Formula	System	Functional	Remark	Coverage-induced change in adsorption energy from the clean surface (positive if weaker) [eV]
IrCp(CO)2 adsorbed on Ir(111) precovered with 5.6 NH per nm²	1.61 nm² surface supercell	optB88-vdW//rev-vdW-DF2	the same calculation in rev-vdW-DF2 missed its lab check on clean surfaces; the layer rearranges into a lower form than its reference; an adsorbate's ring lies on the surface, and has nearly left its metal; the layer has a lower arrangement that the search missed; the search may have missed a lower arrangement of the layer; it binds differently on the clean surface	1.03
atomic H adsorbed on Rh(111) precovered with 2.5 Me-amd per nm²	1.57 nm² cell, Me-amd: N,N'-dimethylacetamidinate	optB88-vdW//rev-vdW-DF2	the same calculation in rev-vdW-DF2 missed its lab check on clean surfaces; the clean surface's cell may differ in width	0.02
SiH$_{2}$I$_{2}$ adsorbed on Si-terminated PtSi(011) (axes b < a < c) carrying 5.1 preadsorbed F per nm²	1.58 nm² surface supercell	optB88-vdW//rev-vdW-DF2	the same calculation in rev-vdW-DF2 missed its lab check on clean surfaces; it may split as it lands; it binds differently on the clean surface	0.08
Al(CH3CH(CH2)CH3)3 adsorbed on Al/Ni-terminated NiAl(110) precovered with 2.4 Me-amd per nm²	1.64 nm² cell, Me-amd: N,N'-dimethylacetamidinate	optB88-vdW//rev-vdW-DF2	the same calculation in rev-vdW-DF2 missed its lab check on clean surfaces; it may split as it lands; an adsorbed state may be short-lived; it binds differently on the clean surface	0.25
CH$_{3}$C(CH$_{2}$)CH$_{3}$* on Si-terminated Mo$_{3}$Si(110) precovered with 14.8 Si*/nm²	1.35 nm² surface supercell	r²SCAN+rVV10//rev-vdW-DF2	the same calculation in rev-vdW-DF2 missed its lab check on clean surfaces; the surface itself rearranges; the layer rearranges into a higher form than its reference, and a lower one may exist; an adsorbed state may be short-lived; the layer has a lower arrangement that the search missed; it binds differently on the clean surface	-0.99
Al-precovered Mo(110) (14.3 Al per nm²) with adsorbed MoBr$_{4}$	1.12 nm² surface supercell	optB88-vdW//rev-vdW-DF2	the same calculation in rev-vdW-DF2 missed its lab check on clean surfaces; it may split as it lands; an adsorbed state may be short-lived; the clean surface was searched harder than the layer	2.56
HF adsorbed on Ru/Si-terminated CsCl-type RuSi(110) precovered with 10.3 F per nm²	0.97 nm² surface supercell	r²SCAN+rVV10//rev-vdW-DF2	the same calculation in rev-vdW-DF2 missed its lab check on clean surfaces; the surface itself rearranges; the layer rearranges into a lower form than its reference; the layer has a lower arrangement that the search missed; the search may have missed a lower arrangement of the layer; may include a further rebuilding of the surface; the layer is metastable; it binds differently on the clean surface	-0.41
adsorbed RuCl2(CO)3 on Ru(0001) with preadsorbed C2H5 at 3.9 per nm²	1.02 nm² cell	RPBE//rev-vdW-DF2	the same calculation in rev-vdW-DF2 missed its lab check on clean surfaces; an adsorbed state may be short-lived; it may split as it lands	1.35
SiHCl$_{3}$ adsorbed on Ni/Si-terminated NiSi(111) precovered with 1.9 (EtCp) per nm²	1.54 nm² surface supercell	optB88-vdW//rev-vdW-DF2	the same calculation in rev-vdW-DF2 missed its lab check on clean surfaces; the clean surface's cell may differ in width	-0.19
SiH3SiH2 adsorbed on Si-terminated IrSi(011) (axes b < a < c) precovered with 4.4 PF3 per nm²	1.57 nm² cell	optB88-vdW//rev-vdW-DF2	the same calculation in rev-vdW-DF2 missed its lab check on clean surfaces; the surface itself rearranges; a bond is so stretched that an adsorbate may be little more than its pieces; an adsorbate has partly split	1.48
Al(dmap)(CH3) adsorbed on Al-terminated θ-CuAl2(001) precovered with 3.3 dmap per nm²	1.83 nm² cell, dmap: 1-dimethylamino-2-propoxide	rev-vdW-DF2	this method missed its lab check on clean surfaces; the clean surface's cell may differ in width; it binds differently on the clean surface	2.46
Al(CH3CH(CH2)CH3)3 adsorbed on Al/Sc-terminated Al3Sc(111) precovered with 6.9 Cl per nm²	2.03 nm² surface supercell	rev-vdW-DF2	this method missed its lab check on clean surfaces; it binds differently on the clean surface	0.70
Al(CH3)2 adsorbed on Al/Ir-terminated IrAl(110) precovered with 9.8 F per nm²	1.02 nm² cell	r²SCAN+rVV10//rev-vdW-DF2	the same calculation in rev-vdW-DF2 missed its lab check on clean surfaces; the surface itself rearranges; an adsorbed state may be short-lived; the layer has a lower arrangement that the search missed; the search may have missed a lower arrangement of the layer; may include a further rebuilding of the surface; it binds differently on the clean surface	-0.93
CoCp(CO)2 adsorbed on Si-terminated CoSi2(111) precovered with 8.1 Cl per nm²	1.49 nm² surface supercell	rev-vdW-DF2	this method missed its lab check on clean surfaces; the surface itself rearranges; it binds differently on the clean surface	0.85
SiH$_{2}$Cl$_{2}$ adsorbed on F-precovered (15.7 nm⁻²) Si-terminated TaSi$_{2}$(10-12)	1.53 nm² surface supercell	RPBE//rev-vdW-DF2	the same calculation in rev-vdW-DF2 missed its lab check on clean surfaces; the surface itself rearranges; the layer rearranges into a lower form than its reference; it may split as it lands; an adsorbed state may be short-lived; the search may have missed a lower arrangement of the layer; may include a further rebuilding of the surface; it binds differently on the clean surface	0.14
SiHCl$_{3}$ on the Si-terminated (112) surface of tetragonal MoSi$_{2}$ bearing 2.4 (CH$_{3}$)$_{3}$CN species per nm²	1.65 nm² surface supercell	rev-vdW-DF2	this method missed its lab check on clean surfaces; the clean surface's cell may differ in width	0.03
SiH$_{3}$SiHSiH$_{3}$ on Ni-terminated δ-Ni$_{2}$Si(100) (b < a < c setting) with 5.7 CO nm⁻² preadsorbed	1.05 nm² surface supercell	r²SCAN+rVV10//rev-vdW-DF2	the same calculation in rev-vdW-DF2 missed its lab check on clean surfaces; the layer rearranges into a higher form than its reference, and a lower one may exist; an adsorbate has partly split; a bond is so stretched that an adsorbate may be little more than its pieces; an adsorbed state may be short-lived	2.48
SiH$_{2}$I$_{2}$ adsorbed on the Cl-precovered Si-terminated C54-TiSi$_{2}$(111) surface (10.3 Cl/nm²)	1.36 nm² surface supercell	rev-vdW-DF2	this method missed its lab check on clean surfaces; the surface itself rearranges; the layer rearranges into a lower form than its reference; a pose with a barely broken bond is lower; an adsorbed state may be short-lived; it may split as it lands; the layer has a lower arrangement that the search missed; may include a further rebuilding of the surface; it binds differently on the clean surface	0.01
AlH3(N(CH3)3) adsorbed on Al/Rh-terminated RhAl(110) precovered with 3.0 CH2CHCH2 per nm²	1.01 nm² cell	optB88-vdW//rev-vdW-DF2	the same calculation in rev-vdW-DF2 missed its lab check on clean surfaces; it may split as it lands	0.80
H$_{2}$ on the Si-terminated RhSi(011) surface (MnP type, axes b < a < c) with a precoverage of 8.8 Cl per nm²	1.58 nm² surface supercell	r²SCAN+rVV10//rev-vdW-DF2	the same calculation in rev-vdW-DF2 missed its lab check on clean surfaces; it binds differently on the clean surface	-0.16